Computed values

chalcopyrite cadmium tin diarsenide(110) surface, 6.5 Å film | GGA-PBEsol | surface energy γ 0.57 J/m^2
orthorhombic SnSi2CGe2(010) surface (space group Imm2, no. 44), 7.7 Å film | vdW-DF-cx | WF 4.91 eV
monoclinic Cu3Al4 (space group C2/m, no. 12), boron at the aluminum position (next to 5 Al and 7 Cu), 1 in 20 | GGA-PBE | substitution energy 1.66 eV
rocksalt calcium monosulfide(001) surface, 8.5 Å film | PW91 | VBM depth below vacuum 4.88 eV